First-principles data

formula, system, functional, remark, nuclear quadrupole interaction constant C_Q(¹¹⁵In) [MHz]
amorphous InGaZnO4 of low density (5.24 g/cm³), "In atom (bonded to 5 O; to 4 O without the defect; 3.32 Å from the defect) at interstitial H (charge -1; as H on metal; nearest metals Zn at 1.6 Å, In at 2.0 Å, Ga at 2.9 Å, Ga at 3.1 Å and In at 3.3 Å)", LAK on r2SCAN geometries, "such values missed their lab check, which had only other elements; a learned potential made the glass; usually not the lowest form at this charge", 377